Calculated properties

At the transition-state theory on ωB97M-V//r2SCAN+rVV10 level, the etch step (*N)2(*NH)SiF + COF2(g) → (*N)2SiF2 + *NH(COF) (COF2 breaking the Si-N back bond (to *NH)) on β-Si3N4(0001) terminated with 6.0 NH2/nm² and 6.0 NH/nm² (1.50 nm² surface cell) (remark: r2SCAN+rVV10 missed its lab check on barriers) shows a lg(r/s⁻¹) per free surface site at 25 °C, starting from the gas at a pressure of 1 Torr of -38.6, a lg(r/s⁻¹) per free surface site at 250 °C, starting from the gas at a pressure of 1 Torr of -22.1, a lg(r/s⁻¹) per free surface site at 600 °C, starting from the gas at a pressure of 1 Torr of -13.2, a log10 of the unimolecular rate constant in s⁻¹ at 25 °C, adsorbed state to transition state of -33.2, a log10 of the unimolecular rate constant in s⁻¹ at 250 °C, adsorbed state to transition state of -14.6 and a log10 of the unimolecular rate constant in s⁻¹ at 600 °C, adsorbed state to transition state of -4.7.
At the ωB97M-V/C-PCM//B3LYP-D4 level, the aqueous reaction of OH⁻ and N(CH3)4⁺ with Si(NH2)2F-NHSiH3 (a model cluster for Si3N4) that breaks the Si–N bond (3 more waters included explicitly, 1 mol dm⁻³ etchant with its components already associated, proceeds associatively) (remark: this method missed its lab check; the change with temperature is unreliable; probably overstates the barrier, as another protonated group would leave first; ωB97M-V's Si-N barriers are far below those from measured etch rates) shows a log10 of the per-bond transition state theory rate in s⁻¹ at 80 °C with 1 M preformed etchant complex of 4.6.
At the DFT-HSE06 level, B in an interstitial position in zinc-blende indium phosphide (at the energy minimum of the migration path) (remark: a rival form or path lies close; the same calculation in r2SCAN missed its lab check) shows a lowest eigenvalue of the elastic dipole tensor in charge state +1, with the Fermi level at the VBM (positive for lattice expansion) of 6.9 eV, a middle eigenvalue of the elastic dipole tensor, charge state +1, E_F at the valence band maximum (positive for lattice expansion) of 6.9 eV and a maximum eigenvalue of the elastic dipole tensor P_ij for q = +1 and E_F = E_VBM (positive = expansive) of 12.0 eV.
At the rev-vdW-DF2 level, an ordered monolayer of the carboxylic acid C7H6O2 (R-COOH → RCOO* + ½ H2, R = phenyl) on clean Cu(111) (molecular coverage 3.64 nm⁻², 1 per periodic cell) shows a number of adsorbate–surface bonds averaged over the molecules of 2 per molecule and a mean bond length between adsorbate O and surface Cu of 1.99 Å.